DFT results

Task: estimate the DFT-r2SCAN result for GaLu3O6 (R-3).
Answer: E_f -3.41 eV per atom

Task: estimate the DFT-PBEsol result for the neutral tin vacancy (site 2 of 3) in ordered Sn0.3125Ge0.6875 (Pmm2) (32-atom cell).
Answer: mean radial displacement of the defect's first coordination shell (positive outward) -0.716 Å and displacement d_max of the most displaced host atom 2.240 Å

Q: What does DFT-PBEsol give for a zinc atom occupying a boron lattice site in calcite LuBO3 (R-3c) (25% Zn) (remark: doubtful: the moment doesn't fit the electron count, so bands are partly filled on this k-mesh)?
A: The total magnetic moment per cell is 0.838 μ_B and the maximum atom-resolved spin moment is 0.209 μ_B.

Q: What does PW91 give for CdAlGaS4 (I-4)?
A: The electron effective mass is 0.24 m_0.

Task: estimate the DFT-HSE06 result for the (100) surface of Sc2GaN3 (Cmc21) (16.1 Å film).
Answer: EA 1.54 eV

Task: estimate the DFT-PBE result for a neutral tin-on-silicon antisite defect in SnGe4Si (P3m1) (54-atom cell, from the pure elements).
Answer: defect formation enthalpy ΔH_f -0.09 eV

Q: What does DFT-PBE give for t-NbLaO4(001) surface (11.7 Å film)?
A: The mean NN distance is 1.965 Å, the height difference between the highest and lowest nuclei in the film is 10.59 Å and the minimum interatomic distance is 1.831 Å.

Q: What does MACE-MPA-0+D3(BJ) (machine-learned potential) give for ordered Mg0.8Zn0.2O(110) surface (I4/mmm) (8.5 Å film)?
A: The surface energy is 1.16 J/m^2.